Simulation summary

Crystal & Case & Functional & Remark & Result \\
\hline
Zr(NH$_{2}$)$_{2}$F$_{2}$ + NH$_{3}$ → Zr(NH$_{2}$)$_{3}$F + HF (gas-phase protonolysis) & - & collision-limit rate theory on PBE0-D3(BJ)//ωB97X-D3(BJ) & the same calculation in ωB97M-V missed its lab check on rates; no saddle was found, and the real rate may be far lower & log10 k$_{∞}$ at 100 °C (upper limit, k$_{∞}$ in cm³ molecule⁻¹ s⁻¹) -25.6; log10 k$_{∞}$ at 200 °C (upper limit, k$_{∞}$ in cm³ molecule⁻¹ s⁻¹) -22.2; log10 k$_{∞}$ at 300 °C (upper limit, k$_{∞}$ in cm³ molecule⁻¹ s⁻¹) -19.9; log10 k$_{∞}$ at 400 °C (upper limit, k$_{∞}$ in cm³ molecule⁻¹ s⁻¹) -18.3 \\
zircon-type hafnium(IV) silicate & ($\mathrm{Si_{Hf}}$–$\mathrm{Y_{Hf}}$) defect complex, charge 0, spin 1/2, about Cs symmetry, nucleus: O with 1 Si at 1.61 Å and 2 Hf at 2.12 to 2.27 Å, 2.7 Å from the atom with the most spin, mean of 2 alike & HSE & a lower, rearranged state exists & ¹⁷O A$_{iso}$ -1.41 MHz; anisotropic ¹⁷O hyperfine coupling constant b (A∥ = a + 2b) -5.17 MHz; spin density integrated over the atom's Voronoi cell 0.026 electrons; l = 1 component of the spin population in the atom's PAW sphere 0.024 electrons \\
O-deficient site (V_O) with added N close to the a-HfO$_{2}$/a-InGa$_{3}$Zn$_{2}$O$_{8}$ interface & 5.8 Å into the amorphous HfO2 from interface 1 & TASK & one site in one model; includes a wider rearrangement of the stack; the same calculation in HSE06 missed its lab check & E(+5/+4) − E$_{V}$, with E$_{V}$ of amorphous InGa$_{3}$Zn$_{2}$O$_{8}$ 1.39 eV \\
4H-carborundum & ($\mathrm{As_{Si}}$–$\mathrm{Mg_{Si}}$) defect complex, 4H polytype, charge 0, spin 1/2, on the quasi-cubic site of Si and the quasi-cubic site of Si, about C1 symmetry, nucleus: C with 4 Si at 1.88 to 1.90 Å, 2.87 Å from the atom with the most spin, the higher in isotropic coupling's size of 2 such & DD-PBE0 on HSE06 geometries & - & isotropic ¹³C hyperfine coupling constant 14.9 MHz; ¹³C anisotropic hyperfine parameter b (A∥ = a + 2b) 6.61 MHz; spin density integrated over the atom's Voronoi cell 0.060 electrons \\